Simulation summary

| formula | space group | functional | calculated E_gap [eV] |
|---|---|---|---|
| magnesium platinum oxide Mg2Pt3O8 | P6_3mc | r2SCANh | 2.54 |
| Y2GeTe | R-3m | r2SCAN | 0.00 |
| stannite-type Cu2CdSiTe4 | - | HSE06 | 1.30 |
| Sc4SiN3 | C2/m | HSE06 | 0.00 |
| Tutton salt Rb2Cu(SO4)2·6H2O | - | r2SCAN+U+rVV10 | 2.70 |
| Al2SiSe | I-42d | HSE06 | 1.78 |
| Bi2Sn3Se6 | Cmcm | HSE06 | 0.37 |
| tantalum molybdenum nitride TaMoN | P4/nmm | r2SCAN | 0.00 |